- germanium (100)-(2×1) with a single fluorine on each dimer atom, etch step (*Ge)GeF3 + Br(g) → *Ge• + GeBrF3(g) (Br• breaking the last Ge-Ge back bond; once the site has reacted with 2 F2), 1.28 nm² cell: HSE06-D3(BJ)//r2SCAN+rVV10 with a ωB97M-V cluster correction (remark: not checked against measurements; other bonds change too) energy to desorb the gaseous product 0.67 eV
- β-Si₃N₄(101̄0) with NH₂ and NH coverages of 4.5 and 4.5 nm⁻², etch step (*N)3SiF + HF(g) + NH3(g) → (*N)2SiF2 + *NH + NH3(g) (HF breaking the Si-N back bond, with NH3 as the proton's relay), 1.32 nm² cell: rev-vdW-DF2//r2SCAN+rVV10 (remark: not checked against measurements; a better way to the gas may need less) E_des of the gaseous product 0.43 eV
- hexagonal La₂O₃(0001) hydroxylated to 10.0 OH/nm², reaction O-H* + Zr(NEtMe)4 → O-Zr(NEtMe)3* + HNEtMe (first ligand exchange), 1.20 nm² cell: HSE06-D3(BJ)//r2SCAN+rVV10 (remark: not checked against measurements; includes a rearrangement after desorption) desorption energy of the volatile product -0.22 eV
- α-cristobalite SiO2(101) with 4.9 Si-CH3 per nm², etch step (*O)3Si(CH3) + HF(g) + NH3(g) → (*O)2SiF(CH3) + *OH + NH3(g) (HF breaking the Si-O back bond, with NH3 as the proton's relay), 1.63 nm² cell: rev-vdW-DF2//r2SCAN+rVV10 (remark: not checked against measurements; a better way to the gas may need less) E_des of the gaseous product 0.16 eV
- hydroxylated monoclinic HfO₂(1̄11), with 2.3 terminal OH and 2.3 bridging OH per nm², reaction O-H* + O-SiH3* → (O)2SiH2* + H2 (later ligand exchange; following O-H* + SiH3(NiPr2) → O-SiH3* + HNiPr2; the grafted Si is bonded to two O of the surface), 1.31 nm² cell: HSE06-D3(BJ)//r2SCAN+rVV10 (remark: not checked against measurements; includes a rearrangement after desorption) energy of desorption of the volatile reaction product -0.12 eV
- hydroxylated bixbyite In₂O₃(111) surface with a bridging OH density of 3.4 nm⁻², reaction O-H* + Ga(NMe2)3 → O-Ga(NMe2)2* + HNMe2 (first ligand exchange), 1.78 nm² cell: RPBE//r2SCAN+rVV10 (remark: not checked against measurements; includes a rearrangement after desorption; the path is probably at a poor site) desorption energy of the volatile product -0.25 eV
- LiF(100), ligand transfer F* + Hacac → acac* + HF, which hands acac to a top Li atom (originally bonded to 5 F), 1.18 nm² cell: r2SCAN+rVV10 (remark: not checked against measurements; includes a rearrangement after desorption; other bonds change too; the ligand ends on another atom) energy to desorb the gaseous product -0.18 eV
- bixbyite-structure Y₂O₃(111) after fluorination, 9.3 F·nm⁻², etch step *YF3 + *O + HF(g) + HF(g) → *YF3-F + *O-H + HF(g) (HF splitting its H-F bond over YF3 and O, with a second HF as the proton's relay), 1.94 nm² cell: HSE06-D3(BJ)//r2SCAN+rVV10 (remark: not checked against measurements; a better way to the gas may need less; the surface has many forms, and lower ones may exist) E_des of the gaseous product 1.07 eV
- hydroxylated α-Al₂O₃ substrate, (0001) face, bridging OH site density 15.3 nm⁻², reaction O-H* + Sb(NMe2)3 → O-Sb(NMe2)2* + HNMe2 (first ligand exchange), 1.37 nm² cell: r2SCAN+rVV10 (remark: not checked against measurements; includes a rearrangement after desorption) desorption energy of the volatile product -0.39 eV
- otherwise H-covered Al₀.₅Ga₀.₅N(0001) surface, reaction NH2* + H* → NH3(g) (recombinative desorption) at two neighbouring top atoms (Ga-NH2 and Ga-H), H on three top atoms in four, 1.02 nm² cell: rev-vdW-DF2//r2SCAN+rVV10 (remark: not checked against measurements; one random arrangement of the alloy; the surface rearranged as it relaxed) energy of desorption of the volatile reaction product 1.85 eV
- GaF₃(011̄2) slab with one more GaF₃ unit, ligand transfer F* + SiCl2(CH3)2 → Cl* + SiFCl(CH3)2, which hands Cl to the added Ga atom (originally bonded to 6 F), 2.01 nm² cell: RPBE//r2SCAN+rVV10 (remark: not checked against measurements; includes a rearrangement after desorption; the product has a lower form) energy to desorb the gaseous product -1.20 eV
- W(110) at a terrace loading of 0.9 Cl/nm², etch step *WO + *Cl → WOCl(g) (the W is an adatom, and takes Cl from the terrace), 1.13 nm² cell: rev-vdW-DF2//r2SCAN+rVV10 (remark: not checked against measurements; the open-shell product is less sure) energy to desorb the gaseous product 6.63 eV
- pristine In₀.₅Ga₀.₅As(110), etch step *Ga + *AsH2 + HCl(g) → *Ga-Cl + AsH3(g) (HCl turning AsH2 into AsH3, with its Cl going to Ga; once the site has reacted with 2 HCl), 1.46 nm² cell: RPBE//r2SCAN+rVV10 (remark: not checked against measurements; a better way to the gas may need less; includes a rearrangement after desorption; the alloy is an ordered stand-in) E_des of the gaseous product -1.13 eV
- RuAl(110) with 9.0 F per nm² on its terrace, etch step *RuF4 + *F → RuF5(g) (the Ru is an adatom, and takes F from the terrace), 1.00 nm² cell: rev-vdW-DF2//r2SCAN+rVV10 (remark: not checked against measurements; its electronic state is in doubt; other bonds change too; r2SCAN+rVV10's magnetism here may be an artefact; the open-shell product is less sure) desorption energy of the gas-phase product from its most stable adsorbed configuration found 4.21 eV
- uncovered (010) surface of beta-phase Ga₂O₃, etch step *Ga + *OH + HF(g) → *Ga-F + H2O(g) (HF turning OH into H2O; once the site has reacted with 1 HF), 1.37 nm² cell: HSE06-D3(BJ)//r2SCAN+rVV10 (remark: not checked against measurements; includes a rearrangement after desorption; the surface is metastable, as it has a lower form) E_des of the gaseous product 1.67 eV
- (101̄0) surface of fluorinated wurtzite-type ZnO, 11.9 F atoms/nm², ligand transfer F* + SiHCl3 → Cl* + SiHFCl2, which hands Cl to a top Zn atom (originally bonded to 4 F and 1 O), 1.34 nm² cell: ωB97M-V//r2SCAN+rVV10 (remark: not checked against measurements; includes a rearrangement after desorption; the by-product is still bonded; the ligand ends on another atom; the surface is metastable, as it has a lower form) energy to desorb the gaseous product -0.76 eV